Calculated properties

crystal & space group & system & theory & remark & result \\
\hline
the reaction BF3* → BF2* + F* on Mo(321) & - & - & rev-vdW-DF2 & not checked against measurements & surface reaction energy ΔE, each adsorbate in its own cell -0.55 eV \\
amorphous InGaZnO4 & - & In atom (bonded to 5 O; 2.56 Å from the defect) at an O vacancy holding one H (charge -1; as H on metal; the missing O was bonded to 2 In and 1 Ga; nearest metals Ga at 2.1 Å, Ga at 2.3 Å, In at 2.6 Å, In at 2.8 Å and In at 3.5 Å) & HSE06 on r2SCAN geometries & such values missed their lab check, which had only other elements; a learned potential made the glass; it may ionize in a larger cell; metals trap two of the electrons, and in HSE06 such forms are almost never as stable as charge +1 & quadrupole coupling constant C_Q of ¹¹⁵In -260 MHz \\
gas-phase dissociative electron attachment e⁻ + Rh(NMe2)3 → Rh(NMe2)2 + NMe2⁻ & - & - & B2GP-PLYP-D3(BJ)//ωB97X-D3(BJ) & not checked against measurements & thermochemical threshold at 0 K 2.28 eV \\
aqueous-phase scission of the germanium–silicon bond in GeH(SiH₃)F-SiH₃ (a molecular model for SiGe) by the F⁻ ion & - & 3 added explicit waters, c(etchant) = 1 mol/L, along the associative path & r2SCAN-D4/SMD//B3LYP-D4 & this method missed its lab check & Gibbs free energy of association of the separated reactants into the reactant complex at 25 °C 22.7 kJ mol⁻¹; Gibbs free energy change at 25 °C from the separated reactants to transition state 1 (Ge-F bond-forming step) 28.1 kJ mol⁻¹; ΔG of the first intermediate (adduct) vs. separated reactants at 25 °C 9.5 kJ mol⁻¹; ΔG(separated reactants → Int2) at 25 °C, with the bond cleaved and a new substituent on the central atom 135.1 kJ mol⁻¹; Gibbs energy ΔG of transition state 3 (hydrogen transfer step) with respect to infinitely separated reactants at 25 °C 131.2 kJ mol⁻¹; free energy of the product complex with respect to the isolated reactants at 25 °C -0.1 kJ mol⁻¹ \\
Al(N(CH3)2)(Me-amd) adsorbed on Al/Sc-terminated Al3Sc(111) & - & Me-amd: N,N'-dimethylacetamidinate & rev-vdW-DF2 & - & d(C–C) in the adsorbate 1.49 angstrom \\
isolated neutral Cr–Ga atom pair & - & lowest electronic state found, classical scattering, repulsive part of the potential, vs. center-of-mass energy & scalar-relativistic MP2 & not checked against measurements; less sure, as one determinant describes the pair poorly & momentum transfer cross-section σ_mt at a collision energy of 100 eV 3.55 Å²; momentum transfer cross-section σ_mt at a collision energy of 300 eV 2.16 Å²; momentum transfer cross-section σ_mt at a collision energy of 1000 eV 1.10 Å²; momentum transfer cross-section σ_mt at a collision energy of 3000 eV 0.572 Å² \\
amorphous HfO2 with 6.7 OH per nm² & - & reaction BuNH2 → C4H10N* + H* (by N-H scission; BuNH2 = butylamine), 1.19 nm² cell & HSE06-D3(BJ)//r2SCAN+rVV10 & not checked against measurements; one patch of a glass that a learned potential made & reaction energy from the separated reactants to the adsorbed products -0.39 eV \\
second transition state in the aqueous cleavage of the Si-C bond of Si(OSiH3)2(OH)-CH3 (a cluster model of a low-k organosilicate) by water & - & 3 further explicit waters, in pure water, associative path; at this point: Si-C breaks and H transfer & ωB97M-V/SMD//B3LYP-D4 & - & Wiberg bond order between the central Si and the leaving C 0.44; IAO atomic charge at the Si centre 1.81 e; IAO partial charge of the leaving carbon atom -0.88 e \\
α-cristobalite SiO2(101) with 4.9 single silanols per nm² & - & band of the O-C stretch of CH3 bonded to O (mixed with the skeletal bend at Hf bonded to five O; the 3rd highest in wavenumber of 3 such; one mode per cell) at the reacting site after the step O-H* + Hf(OMe)4 → O-Hf(OMe)3* + MeOH, 1.6 nm² cell & r2SCAN+rVV10 & such values missed their lab check in r2SCAN+rVV10; the product may have lower forms & band position (harmonic approximation) 1062 1/cm; harmonic freq. (deuterated, H → D) 1045 1/cm \\
4-layer stack of H-MoTe2 in AbA BaB AbA BaB stacking & - & site letters run upward through the stack, cations lowercase and anions uppercase & optB86b-vdW & not checked against measurements & V_2 − V_1 (mean electrostatic potential at each layer's atoms, layers numbered from the bottom) 9.0 mV; V_3 − V_2 (mean electrostatic potential at each layer's atoms, layers numbered from the bottom) 0.0 mV; V_4 − V_3 (mean electrostatic potential at each layer's atoms, layers numbered from the bottom) -9.0 mV \\
W substituting for Cu at the (101)[010] symmetric tilt grain boundary in θ-CuAl₂ & - & areal solute density 1.08 atoms/nm² & r2SCAN + Landauer transport & this method missed its lab check on pure metals' clean boundaries; a lower structure of the clean boundary exists; may not be converged & ΔRA relative to the clean boundary 0.237 fΩ m²; resistance-area product 0.905 fΩ m²; average probability of electron reflection 46.9 %; Landauer conductance per unit area 0.5184 ×10¹⁵ S/m² \\
CHCHCHCHCHCH* → CHCHCHCHCHC* + H* on Rh(111) & - & - & rev-vdW-DF2 & this method missed its lab check & activation barrier relative to the adsorbed reactant 0.40 eV \\
gaseous AlCl(OSiH3)⁻ & - & singlet, anion of: chloro(siloxo)aluminium & ωB97X-D3(BJ) & - & energy of zero-point vibrations 0.831 eV; lowest harmonic vibrational wavenumber 85 1/cm; highest ν_harm 2203 1/cm \\
clean (0001) facet of Ru & - & reaction HfCl4 → HfCl3* + Cl* at a full inhibitor layer of 3-hexyne (bound by hexyne → C6H9* + ½ H2; 3.2 per nm²), less one molecule per cell,, supercell area of 1.57 nm² & optB88-vdW//r2SCAN+rVV10 & not checked against measurements; the top may be a constrained point on the way into the layer & apparent barrier (transition state vs. separated reactants) -0.18 eV; change in transition-state energy due to the inhibitor (inhibited − uninhibited, most favorable site on each) 2.06 eV \\
the gas-phase silylation AlH(CH3)2 + SiH2Cl2 → Al(SiHCl2)(CH3)2 + H2 & - & - & r2SCAN-D4//ωB97X-D3(BJ) & not checked against measurements & ΔH‡ (298 K, singlet path, vs. separated reactants) 72.6 kJ mol⁻¹ \\
ZnO & - & Vac_Zn–Li_Zn pair, most favourable atomic arrangement for each defect charge & DD-r2SCAN & the pair may not be bound; not checked against measurements & relaxation volume in charge state -3 with the Fermi level at the valence band maximum 0.4 Å3; trace of the relaxation volume tensor for q = -3, E_F at the CBM -7.0 Å3; linear strain dependence of the formation energy under in-plane biaxial tension on (001), defect charge -3, Fermi level pinned at the valence band edge -16 meV/%; strain derivative of the defect formation energy under uniaxial tension along [100], charge state -3, Fermi level at the VBM -4 meV/% \\
gaseous Mo(EtCp)H2 & - & name: (ethylcyclopentadienyl)dihydridomolybdenum & ωB97M-V//ωB97X-D3(BJ) & - & Mo 4d contribution to the orbital from which the electron is removed in vertical ionisation 78 %; H 1s contribution to the orbital from which the electron is removed in vertical ionisation 10 %; C 2p contribution to the orbital from which the electron is removed in vertical ionisation 7 %; r.m.s. radius of the orbital that loses an electron on vertical ionisation 1.4 angstrom \\
β-Si₃N₄(0001) surface with 6.0 NH₂ and 6.0 NH groups per nm² & - & etch step (*N)2Si(OH)2 + HCOOH(g) → (*N)Si(OCHO)(OH)2 + *NH (HCOOH breaking the Si-N back bond; once the site has reacted with 1 H2O; the site also has a dative bond to *NH2), cell area 1.50 nm² & r2SCAN+rVV10 & - & new silicon–oxygen bond length in the product 1.88 angstrom; new nitrogen–hydrogen bond length in the product 1.01 angstrom \\
amorphous indium gallium zinc oxide with an atomic ratio of In:Ga:Zn = 1:1:4 & - & O atom (bonded to 1 In, 1 Ga and 2 Zn; 3.00 Å from the defect) at an O vacancy (charge +2; the missing O was bonded to 1 In and 3 Zn; nearest metals In at 1.6 Å, Zn at 2.5 Å, Zn at 2.5 Å, Zn at 2.7 Å and Ga at 3.0 Å) & HSE06 on r2SCAN geometries & such values missed their lab check; a learned potential made the glass & ¹⁷O quadrupolar coupling constant C_Q -2.95 MHz \\
reaction CH₃N(CH)CH₃* + O* → CH₃N(C)CH₃* + OH* on the W(110) surface & - & - & optB88-vdW//rev-vdW-DF2 & not checked against measurements & surface reaction energy ΔE, each adsorbate in its own cell 0.69 eV \\
Pd2Al3 & P-3m1 & stoichiometric crystal & r2SCAN + transition-state theory with r2SCAN vibrations & this method missed its lab check on diffusion in compounds; a lower path may exist & E_a(D_f.u., ∥ c, 300 °C) for net transport of whole formula units, non-tracer 3.51 eV; log10 of the mass-transport (not tracer) diffusion coefficient of whole formula units in cm²/s at 100 °C along the c axis -46.9; log10 of the mass-transport (not tracer) diffusion coefficient of whole formula units in cm²/s at 300 °C along the c axis -30.3; log10 of the mass-transport (not tracer) diffusion coefficient of whole formula units in cm²/s at 400 °C along the c axis -25.8; frequency factor D_0 for net mass transport of complete formula units along [001], not tracer diffusion 4 cm²/s; activation volume of the effective mass-transport diffusion coefficient of complete formula units, non-tracer, ∥ c 0.95 atomic volumes \\
(010)-oriented β-Ga₂O₃ with a hydroxylated surface (5.8 terminal and 5.8 bridging OH/nm² before exchange) on which bromine has displaced 5.8 OH/nm² & - & removal of one surface atom as GaBr3(g), cell area 1.37 nm² & r2SCAN+rVV10 & not checked against measurements; an upper bound & energy of removal at the most favourable site found, using surface ligands where any are needed 3.74 eV \\
gas-phase reaction cyclo[C(CH2CH3)(SiCl3)CHCHCHCH] → cyclo[C(CHCH3)CHCHCHCH] + SiHCl3 & - & - & r2SCAN+rVV10//PBE0-D3(BJ) & the same calculation in ωB97M-V missed its lab check on main-group barriers & ΔH‡(298 K), single step 286.5 kJ mol⁻¹ \\
B–O scission in [BF₃-OH]⁻(aq) by HF(aq) & - & 3 additional explicit water molecules, 1 M etchant, direct pathway without adduct formation & PBE0-D3(BJ)/SMD//B3LYP-D4 & this method missed its lab check & largest free energy barrier at 25 °C measured from the reactants or any preceding minimum 117.2 kJ mol⁻¹; log10 of the Eyring rate constant per bond (s⁻¹) at 25 °C and 1 M etchant -7.7 \\